Computed values

With r2SCAN, we obtain for CeMnAl2 (No. 63) a N(E_F) of 0.26 per eV per atom.

Calculations on Mn2GaGe (I4mm) with r2SCAN yield a N(E_F) of 0.32 per eV per atom.

Calculations on LiCe2O2S2 (No. 12) with r2SCAN yield a N(E_F) of 0.85 per eV per atom.

With r2SCAN, we obtain for ZrP (No. 225) a N(E_F) of 0.45 per eV per atom.

Calculations on YInTe2 (No. 166) with r2SCAN+rVV10 yield a N(E_F) of 0.016 per eV per atom.

Calculations on Zr2Te3 (No. 12) with r2SCAN+rVV10 yield a N(E_F) of 0.49 per eV per atom.

Calculations on La11In6Ge4 (No. 139) with r2SCAN yield a N(E_F) of 0.63 per eV per atom.

Calculations on Ca2Rh3Bi4 (Fmmm) with r2SCAN yield a N(E_F) of 0.39 per eV per atom.

With r2SCAN+rVV10, we obtain for Sc3AsTe3 (No. 176) a N(E_F) of 0.060 per eV per atom.

Calculations on Ca2RhIr3Sn4 (No. 115) with r2SCAN yield a N(E_F) of 0.46 per eV per atom.

With r2SCAN, we obtain for BaRu4As12 (No. 204) a N(E_F) of 0.25 per eV per atom.

With r2SCAN, we obtain for CaYCu2 (P4/mmm) a N(E_F) of 0.72 per eV per atom.

With r2SCAN, we obtain for Rb2Na(O2)4 (No. 12) a N(E_F) of 0.32 per eV per atom.

With r2SCAN, we obtain for Fe2B7 (No. 55) a N(E_F) of 0.17 per eV per atom.

With r2SCAN, we obtain for Sc3Zr2Bi3 (No. 193) a N(E_F) of 0.46 per eV per atom.

With r2SCAN, we obtain for rhombohedral Cu9S5 a N(E_F) of 0.33 per eV per atom.